Task: estimate the r²SCAN+rVV10 result for Y4BSe3 (R-3m) (remark: the magnetic order is undecided).
Answer: maximum local magnetic moment 0.29 Bohr magnetons, magnetic polarization J 0.03 T, abs(P(E_F)) 44 % and ferromagnetic stabilization energy relative to the lowest competing magnetic order -1 meV per magnetic atom

Task: estimate the r²SCAN+rVV10 result for a (001)-oriented surface of La4Zn2O (I4/mmm).
Answer: electron work function 2.22 eV